Calculated properties

1. gas-phase dissociative ionization e⁻ + SH(OMe) → S(OMe)⁺ + H + 2 e⁻: r2SCAN-D4//ωB97X-D3(BJ) (remark: not checked against measurements) thermochemical threshold energy at 0 K 11.91 eV
2. SH⁺ + V(SH)2 + 2e⁻ fragmentation channel of gas-phase V(SH)3 under electron impact: B2GP-PLYP-D3(BJ)//ωB97X-D3(BJ) (remark: not checked against measurements) thermochemical threshold energy at 0 K 13.17 eV
3. the gas-phase dissociative electron attachment e⁻ + InMeBr → InMe⁻ + Br: ωB97M-V//ωB97X-D3(BJ) (remark: not checked against measurements) thermochemical threshold energy at 0 K 2.09 eV
4. gas-phase dissociative ionization e⁻ + ZrCpBr2 → ZrBr2 + Cp⁺ + 2 e⁻: B2GP-PLYP-D3(BJ)//ωB97X-D3(BJ) (remark: not checked against measurements) thermochemical threshold energy at 0 K 13.14 eV
5. the gas-phase dissociative ionization e⁻ + GeOI → GeO + I⁺ + 2 e⁻: CCSD(T)//ωB97X-D3(BJ) (remark: not checked against measurements) thermochemical threshold energy at 0 K 10.45 eV
6. ion-pair production in the gas phase (e + AsOI2 → AsI2⁺ + O⁻ + e): CCSD(T)//ωB97X-D3(BJ) (remark: not checked against measurements) thermochemical threshold energy at 0 K 10.08 eV
7. gas-phase dissociative ionization e⁻ + SeHPh → SeH + Ph⁺ + 2 e⁻: r2SCAN-D4//ωB97X-D3(BJ) (remark: not checked against measurements) thermochemical threshold energy at 0 K 11.26 eV
8. Cl-loss channel forming ZrHCl2⁻ in DEA to gaseous ZrHCl3: ωB97M-V//ωB97X-D3(BJ) (remark: not checked against measurements; a ground state's spin is unsure) thermochemical threshold energy at 0 K 3.76 eV
9. gas-phase dissociative attachment (e + ZrF4(AsH3) → AsH3 + ZrF4⁻): B2GP-PLYP-D3(BJ)//ωB97X-D3(BJ) (remark: not checked against measurements) thermochemical threshold energy at 0 K -0.16 eV
10. gas-phase dissociative electron attachment e⁻ + NbO(OMe)3 → Nb(OMe)3 + O⁻: r2SCAN-D4//ωB97X-D3(BJ) (remark: not checked against measurements) thermochemical threshold energy at 0 K 6.53 eV
11. gas-phase EI fragmentation SnCl3(OCH2CF3) + e⁻ → [SnCl2(OCH2CF3)]⁺ (rearrangement ion) + Cl + 2e⁻: r2SCAN-D4//ωB97X-D3(BJ) (remark: not checked against measurements) thermochemical threshold energy at 0 K 11.67 eV
12. gas-phase dissociative electron attachment e⁻ + Ti(SiH3)(OMe)3 → Ti(SiH3)(OMe)2 + OCH3⁻: PBE0-D3(BJ)//ωB97X-D3(BJ) (remark: not checked against measurements) thermochemical threshold energy at 0 K 2.82 eV
13. gas-phase dissociative electron attachment e⁻ + AlCl3(NCMe) → AlCl2(NCMe) + Cl⁻, NCMe: acetonitrile: B2GP-PLYP-D3(BJ)//ωB97X-D3(BJ) (remark: not checked against measurements) thermochemical threshold energy at 0 K 1.78 eV
14. H⁺ fragment ion production via e⁻ + SbH2(SH) → SbH(SH) + H⁺ + 2e⁻ in the gas phase: PBE0-D3(BJ)//ωB97X-D3(BJ) (remark: not checked against measurements) thermochemical threshold energy at 0 K 16.20 eV
15. gas-phase dissociative ionization e⁻ + SeH(NEtMe) → Se(NEtMe) + H⁺ + 2 e⁻: CCSD(T)//ωB97X-D3(BJ) (remark: not checked against measurements) thermochemical threshold energy at 0 K 16.36 eV
16. dissociative electron ionisation of an isolated MoO2ClI molecule into MoO2I⁺, atomic chlorine and 2 outgoing electrons: PBE0-D3(BJ)//ωB97X-D3(BJ) (remark: not checked against measurements) thermochemical threshold energy at 0 K 13.20 eV
17. dissociative electron attachment to gas-phase GeCl2(NH2) forming NH2⁻ and GeCl2: PBE0-D3(BJ)//ωB97X-D3(BJ) (remark: not checked against measurements) thermochemical threshold energy at 0 K 1.12 eV
18. ion-pair production in the gas phase (e + WOCl → WO⁺ + Cl⁻ + e): PBE0-D3(BJ)//ωB97X-D3(BJ) (remark: not checked against measurements) thermochemical threshold energy at 0 K 8.93 eV
19. OH⁺ + SnO(OH) + 2e⁻ fragmentation channel of gas-phase SnO(OH)2 under electron impact: B2GP-PLYP-D3(BJ)//ωB97X-D3(BJ) (remark: not checked against measurements) thermochemical threshold energy at 0 K 15.95 eV
20. gas-phase dissociative electron attachment e⁻ + CoCp(NH3) → CoCp⁻ + NH3: PBE0-D3(BJ)//ωB97X-D3(BJ) (remark: not checked against measurements; a structure keeps a stray imaginary mode) thermochemical threshold energy at 0 K 0.51 eV
21. gas-phase dissociative ionization e⁻ + HfCl3(NHMe) → HfCl2(NHMe)⁺ + Cl + 2 e⁻: B2GP-PLYP-D3(BJ)//ωB97X-D3(BJ) (remark: not checked against measurements) thermochemical threshold energy at 0 K 12.22 eV
22. gas-phase ion-pair formation e⁻ + C2F5CH=CH2 → CF3CF2CHCH⁺ (rearranged) + H⁻ + e⁻, parent molecule: 3,3,4,4,4-pentafluoro-1-butene: r2SCAN-D4//ωB97X-D3(BJ) (remark: not checked against measurements) thermochemical threshold energy at 0 K 12.33 eV
23. the gas-phase ion-pair formation e⁻ + POI → PO⁺ + I⁻ + e⁻: r2SCAN-D4//ωB97X-D3(BJ) (remark: not checked against measurements) thermochemical threshold energy at 0 K 8.08 eV
24. dissociative electron ionisation of an isolated MoOFCl molecule into MoFCl⁺, atomic oxygen and 2 outgoing electrons: B2GP-PLYP-D3(BJ)//ωB97X-D3(BJ) (remark: not checked against measurements) thermochemical threshold energy at 0 K 15.61 eV